r2SCAN+rVV10//rev-vdW-DF2 predicts that Cl loss from SiH2Cl2* to give SiH2Cl* and Cl* on the Si-terminated (112) facet of tetragonal-phase WSi2 already carrying 18.5 W adatoms per nm² (1.24 nm² cell) (remark: the same calculation in rev-vdW-DF2 missed its lab check on clean surfaces' barriers; the surface itself rearranges; an adsorbed state may be short-lived; it may split as it lands; the layer is metastable; only an estimate, as no saddle converged; further bonds break past the saddle) has an activation barrier from the adsorbed reactant of 0.01 eV.
rev-vdW-DF2 gives the reaction SiHCH3* → CH3* + SiH* on Mo/Si-terminated tetragonal MoSi2(110) (remark: this method missed its lab check) an activation barrier from the adsorbed reactant of 1.01 eV.